First-principles data

r2SCAN run on S substituting for Cu at the non-ground-state (metastable) Σ5 (310)[001] symmetric tilt boundary in θ-CuAl2, one impurity atom per 0.91 nm² (remark: not checked against measurements) finished: free-surface segregation energy from its most stable form, off the lattice sites beside an empty Cu site, in bulk CuAl2 (negative if bound) (solute left where the cleavage finds it) = -2.14 eV